Computed values

orthorhombic VNbAg2K4S8 (F222); MS2 (remark: doubtful: it includes the strain energy of another functional's geometry); energy of mixing from K2AgVS4 and K2AgNbS4 in the Fddd structure: 0.884 meV/atom
orthorhombic ordered AlP0.25Sb0.75 (Amm2); PET-OMAD-S (machine-learned potential); energy of formation: -0.18 eV/atom
monoclinic ordered Hf0.5Ti0.5SSe (Pm), neutral sulfur monovacancy (next to 2 Hf and 1 Ti), 24-atom cell, from the pure elements; MACE-MPA-0 (machine-learned potential) (remark: doubtful: it includes the strain energy of another functional's geometry); defect formation energy: 2.55 eV
tetragonal ordered Hf0.75Ti0.25O2 (I-42m); PET-OMat-S+D3(BJ) (machine-learned potential); energy of mixing from HfO2 and TiO2 in the P42/nmc structure: -26.98 meV/atom
monoclinic WSSe (Cm), two-dimensional (2D) nanosheet, 1 layer; PBE+D3(BJ); mean distance to the nearest neighbour: 2.456 Å; height between the outermost atoms: 3.264 Å; lattice constant a: 3.222 Å
monoclinic NiCoFe2(0 1 0) surface (Cm), 6.3 Å film; PBE; work function: 4.26 eV
orthorhombic PtSi (Pnma), neutral B interstitial, 32-atom cell, Si-rich; SCAN (remark: doubtful: it includes the strain energy of another functional's geometry); defect formation energy: 4.33 eV
Ga4AsN3 (P-43m); PBE+D3; volume: 14.4 Å³/atom